Computed values

Q: What does HSE06 with spin–orbit coupling give for CuSrSbTe$_{3}$ (P2$_{1}$/m, no. 11)?
A: The undoped conductivity over relaxation time (600 K) is 0.0018 ×10¹⁸ per Ω m s and the undoped conductivity over relaxation time (900 K) is 0.045 ×10¹⁸ per Ω m s.

Task: estimate the r2SCAN with spin–orbit coupling result for zirconium nickel hydride (ZrNiH$_{3}$) (Cmcm, no. 63) (remark: The undoped crystal's own electrons and holes change the coefficient by 10 μV/K or more up to 10²¹ per cm³ at 300 K, up to 10²¹ at 600 K and up to 10²¹ at 900 K, and the second set's often at heavier doping and lower temperature too. Those values hang on the overlap, and on giving electrons and holes the same relaxation time. r2SCAN can close a real gap).
Answer: undoped conductivity over relaxation time (300 K) 320 ×10¹⁸ per Ω m s, undoped conductivity over relaxation time (600 K) 320 ×10¹⁸ per Ω m s and undoped conductivity over relaxation time (900 K) 320 ×10¹⁸ per Ω m s

Task: estimate the HSE06 with spin–orbit coupling result for Sr5Bi2Te2S6 (P-3m1).
Answer: undoped conductivity over relaxation time (300 K) 1.1e-05 ×10¹⁸ per Ω m s, undoped conductivity over relaxation time (600 K) 0.0079 ×10¹⁸ per Ω m s and undoped conductivity over relaxation time (900 K) 0.081 ×10¹⁸ per Ω m s

Q: What does HSE06 with spin–orbit coupling give for NbSeBr$_{3}$ (P2/c, no. 13)?
A: The undoped conductivity over relaxation time (900 K) is 0.00017 ×10¹⁸ per Ω m s.

Task: estimate the HSE06 with spin–orbit coupling result for full-Heusler SnTiRu$_{2}$.
Answer: undoped conductivity over relaxation time (600 K) 0.041 ×10¹⁸ per Ω m s and undoped conductivity over relaxation time (900 K) 0.59 ×10¹⁸ per Ω m s

Task: estimate the HSE06 with spin–orbit coupling result for barium gallium tin arsenide (Ba$_{2}$GaSnAs) (P2$_{1}$/m, no. 11).
Answer: undoped conductivity over relaxation time (third, 300 K) 0.013 ×10¹⁸ per Ω m s, undoped conductivity over relaxation time (third, 600 K) 0.27 ×10¹⁸ per Ω m s and undoped conductivity over relaxation time (third, 900 K) 0.85 ×10¹⁸ per Ω m s

Q: What does r2SCAN with spin–orbit coupling give for ZrTe (P-6m2) (remark: The undoped crystal's own electrons and holes change the coefficient by 10 μV/K or more up to 10²⁰ per cm³ at 300 K, up to 10²⁰ at 600 K and up to 10²¹ at 900 K, and the second set's often at heavier doping and lower temperature too. Those values hang on the overlap, and on giving electrons and holes the same relaxation time. r2SCAN can close a real gap. HSE06 gives these bands no gap)?
A: The undoped conductivity over relaxation time (a, 300 K) is 15 ×10¹⁸ per Ω m s, the undoped conductivity over relaxation time (a, 600 K) is 21 ×10¹⁸ per Ω m s, the undoped conductivity over relaxation time (a, 900 K) is 30 ×10¹⁸ per Ω m s, the undoped conductivity over relaxation time (c, 300 K) is 25 ×10¹⁸ per Ω m s, the undoped conductivity over relaxation time (c, 600 K) is 28 ×10¹⁸ per Ω m s and the undoped conductivity over relaxation time (c, 900 K) is 34 ×10¹⁸ per Ω m s.

Task: estimate the r2SCAN with spin–orbit coupling result for FeGeS (P2$_{1}$/c, no. 14) (remark: The undoped crystal's own electrons and holes change the coefficient by 10 μV/K or more up to 10¹⁹ per cm³ at 600 K and up to 10²⁰ at 900 K, and the second set's often at heavier doping and lower temperature too. Those values, of which some even have their sign reversed, hang on the gap, and on giving electrons and holes the same relaxation time. r2SCAN usually makes a gap too narrow).
Answer: undoped conductivity over relaxation time (300 K) 0.00025 ×10¹⁸ per Ω m s, undoped conductivity over relaxation time (600 K) 0.11 ×10¹⁸ per Ω m s and undoped conductivity over relaxation time (900 K) 0.93 ×10¹⁸ per Ω m s

Q: What does r2SCAN with spin–orbit coupling give for In$_{2}$Cu$_{2}$SeS$_{3}$ (C2, no. 5) (remark: The undoped crystal's own electrons and holes change the coefficient by 10 μV/K or more up to 10¹⁹ per cm³ at 600 K and up to 10²⁰ at 900 K, and the second set's often at heavier doping and lower temperature too. Those values, of which some even have their sign reversed, hang on the gap, and on giving electrons and holes the same relaxation time. r2SCAN usually makes a gap too narrow. HSE06 gives these bands a gap of 1.09 eV)?
A: The undoped conductivity over relaxation time (third, 300 K) is 0.0058 ×10¹⁸ per Ω m s, the undoped conductivity over relaxation time (third, 600 K) is 0.27 ×10¹⁸ per Ω m s and the undoped conductivity over relaxation time (third, 900 K) is 1.1 ×10¹⁸ per Ω m s.

Q: What does r2SCAN with spin–orbit coupling give for dysprosium phosphide (DyP) (Fm$\bar{3}$m, no. 225) (remark: The undoped crystal's own electrons and holes change the coefficient by 10 μV/K or more up to 10²⁰ per cm³ at 300 K, up to 10²¹ at 600 K and up to 10²¹ at 900 K, and the second set's often at heavier doping and lower temperature too. Those values, of which some even have their sign reversed, hang on the overlap, and on giving electrons and holes the same relaxation time. r2SCAN can close a real gap. In the DFT code and without spin-orbit coupling, HSE06 gives these bands no gap)?
A: The undoped conductivity over relaxation time (300 K) is 77 ×10¹⁸ per Ω m s, the undoped conductivity over relaxation time (600 K) is 79 ×10¹⁸ per Ω m s and the undoped conductivity over relaxation time (900 K) is 82 ×10¹⁸ per Ω m s.

Task: estimate the HSE06 with spin–orbit coupling result for ScAsS$_{3}$ (Pnma, no. 62).
Answer: undoped conductivity over relaxation time (a, 900 K) 0.00015 ×10¹⁸ per Ω m s, undoped conductivity over relaxation time (b, 900 K) 0.0027 ×10¹⁸ per Ω m s and undoped conductivity over relaxation time (c, 900 K) 0.00012 ×10¹⁸ per Ω m s

Q: What does r2SCAN with spin–orbit coupling give for Fe2P-type Pt$_{2}$Ge (P$\bar{6}$2m, no. 189) (remark: The undoped crystal's own electrons and holes change the coefficient by 10 μV/K or more up to 10²¹ per cm³ at 300 K, up to 10²¹ at 600 K and up to 10²¹ at 900 K, and the second set's often at heavier doping and lower temperature too. Those values hang on the overlap, and on giving electrons and holes the same relaxation time. HSE06 gives these bands no gap)?
A: The undoped conductivity over relaxation time (300 K) is 320 ×10¹⁸ per Ω m s, the undoped conductivity over relaxation time (600 K) is 320 ×10¹⁸ per Ω m s and the undoped conductivity over relaxation time (900 K) is 320 ×10¹⁸ per Ω m s.